First-principles data

Compound & Symmetry & Theory & Lowest optical phonon at the zone centre (negative if imaginary) [cm⁻¹] & Mean lattice thermal conductivity at 300 K [W/(m K)] & Lattice thermal conductivity across the c axis at 300 K [W/(m K)] & Lattice thermal conductivity along the c axis at 300 K [W/(m K)] & Mean lattice thermal conductivity at 300 K with a single isotope of each element [W/(m K)] \\
\hline
KYO2 & R-3m & PBEsol & 106.8 & 8.290 & 10.33 & 4.213 & 8.352 \\